Simulation summary

At the GGA-PBEsol level, LaMnGa (P4/nmm) (remark: not the ground state) shows a magnetic moment of 0.82 μB per atom.

According to GAM, Be$_2$STe (I$\bar{4}$2d) (+1.2% (001) biaxial strain) has a volume of 19.1 Å³ per atom.